{"compound": "Pb3Sr2O8", "space_group": "C2/m", "method": "r²SCAN", "computed lowest direct bandgap [eV]": 1.807}
{"compound": "Pb2SnO4", "space_group": "Pmc21", "method": "GGA-PBEsol", "computed lowest direct bandgap [eV]": 0.552}
{"compound": "AlInCu2O4", "space_group": "P2/m", "system": "(100) plane strained biaxially by +1%", "method": "GW (G₀W₀@PBEsol)", "computed lowest direct bandgap [eV]": 2.288}
{"compound": "SrLaGaO4", "space_group": "I4mm", "method": "GW (G₀W₀@r2SCAN)", "computed lowest direct bandgap [eV]": 5.337}
{"compound": "AgAlO2", "space_group": "P63/mmc", "system": "+6.75% shear strain between [0001] and [11-20]", "method": "GLLB-SC", "computed lowest direct bandgap [eV]": 3.687}
{"compound": "Ge2Bi2Te5", "space_group": "Cm", "system": "(100) plane strained biaxially by +0.8%", "method": "r²SCAN", "computed lowest direct bandgap [eV]": 0.406}
{"compound": "AlO2", "space_group": "P-1", "method": "LDA", "computed lowest direct bandgap [eV]": 2.284}
{"compound": "GaInMn2La6S14", "space_group": "P3", "system": "spin polarization neglected", "method": "HSE", "computed lowest direct bandgap [eV]": 1.737}
{"compound": "SbGaO3", "space_group": "Pm-3m", "method": "DD-r2SCANH", "computed lowest direct bandgap [eV]": 1.956}
{"compound": "SnS2 (tin disulfide)", "space_group": "R-3m", "method": "HSE", "computed lowest direct bandgap [eV]": 2.634, "experiment": "SnS2 (CdI2 type (C6), P-3m1): smallest direct gap = 2.88 eV (direct transition, optical absorption)"}
{"compound": "LiCa2AgCl6", "space_group": "R3", "system": "-1% biaxial strain in the (0001) plane", "method": "AM05", "computed lowest direct bandgap [eV]": 3.708}
{"compound": "NiBeMg5S8", "space_group": "Immm", "method": "evGW@r2SCAN", "computed lowest direct bandgap [eV]": 2.608}
{"compound": "Cs2PoI6", "space_group": "Fm-3m", "system": "(110) in-plane biaxial strain of +4.5%, no out-of-plane cell relaxation", "method": "HSE12", "computed lowest direct bandgap [eV]": 2.871}
{"compound": "Na3TeF", "space_group": "Pm-3m", "system": "(001) plane strained biaxially by +1.5%", "method": "PBEsol+D3(BJ)", "computed lowest direct bandgap [eV]": 2.549}
{"compound": "Pt2SnS4Se2", "space_group": "P3m1", "method": "r2SCANh", "computed lowest direct bandgap [eV]": 1.684}
{"compound": "GaCa2NaO4", "space_group": "I-42m", "method": "r²SCAN", "computed lowest direct bandgap [eV]": 3.787}
{"compound": "GaAl3Zn2Te8", "space_group": "C2", "method": "PBEsol0", "computed lowest direct bandgap [eV]": 3.027}
{"compound": "TiSi4C5", "space_group": "R3m", "system": "uniaxial [1-100] strain of +2%, laterally clamped", "method": "LDA", "computed lowest direct bandgap [eV]": 1.223}
{"compound": "Ag2O3 (silver(III) oxide)", "space_group": "Fdd2", "method": "evGW@r2SCAN", "computed lowest direct bandgap [eV]": 1.666}
{"compound": "PbBF5", "space_group": "Pmn21", "system": "using the BaBF5 cell parameters", "method": "HSE", "computed lowest direct bandgap [eV]": 7.106, "median of the optical transition energies [eV]": 11.20}
{"compound": "TiHf3O8", "space_group": "Pmmm", "system": "external pressure of 1.5 GPa", "method": "HSE", "computed lowest direct bandgap [eV]": 3.184}
{"compound": "NaCaAs", "space_group": "F-43m", "system": "on the lattice of NaCaP", "method": "PBEsol+D3", "computed lowest direct bandgap [eV]": 2.134}
{"compound": "PbSnBa2O6", "space_group": "P4/mmm", "method": "HSE", "remark": "doubtful", "computed lowest direct bandgap [eV]": 1.388}
{"compound": "Sn2Cd2MgSe5", "space_group": "R-3m", "method": "PBE0-1/3", "computed lowest direct bandgap [eV]": 1.577}